According to r²SCAN, Fe substituting for V in LuVO4 (space group C2/c) (1 in 4) has a total spin magnetic moment of the cell of 3 μB and a largest local magnetic moment (spin contribution) of 2.198 μB.
At the HSE level, MnTaTi (space group I4mm, #107) (remark: doubtful: it includes the strain energy of another functional's geometry) shows a formation energy of 0.28 eV per atom.
According to HSE, the (101) surface of Au2Sn (space group I4/mmm) (13.6 Å film) has a computed band gap of 0.00 eV.
According to HSE06+D3(BJ), Br substituting for S in YCu2Sb2S2O4 (space group I4/mmm) (1 in 8) has a near-Fermi-level density of states (DOS, window half-width ≈ 0.4 eV) of 0.169 states/eV per atom.
At the HSE level, ordered CuGaSe1.5Te0.5 (space group C2, #5) shows a computed widest band gap in the vicinity of the Fermi level of 1.327 eV and a computed HOMO-LUMO gap of 1.327 eV.
According to r²SCAN, neutral He at an interstitial site in Ba2LuO6Sb (space group Fm-3m, #225) (40-atom cell, from the pure elements) has a formation energy E_f of 1.63 eV.
According to BEEF-vdW, Ba4Ge8In2PbPt4Sn (space group I4mm, #107) (remark: doubtful: it includes the strain energy of another functional's geometry) has a formation energy of -0.55 eV per atom.
According to BLYP, a (100)-oriented surface of CaSc2Zn9 (space group C2/m, #12) (4.3 Å film) has a near-Fermi-level density of states (DOS, window half-width ≈ 0.2 eV) of 0.979 states/eV per atom.
At the GGA-PBEsol level, the (101) surface of AgSn4 (space group P4/nbm) (4.4 Å film) shows a surface energy per unit area of 0.54 J/m2.
At the PBEsol+DMFT level, Ge substituting for O (site 3 of 4) in TaVO5 (space group Pnma) (1 in 20) shows a largest long-lived d-shell local moment in the paramagnetic state of 1.917 μB and a maximum instantaneous local moment of a d shell of 2.156 μB.
According to GGA-PBEsol, Al12CoNi2 (space group C2/m, #12) has a near-Fermi-level density of states (DOS, window half-width ≈ 0.4 eV) of 0.380 states/eV per atom.
According to MACE-MPA-0 (machine-learned potential), ordered KIn0.75Ga0.25S2 (space group P1, #1) has a bulk modulus B0 of 24 GPa.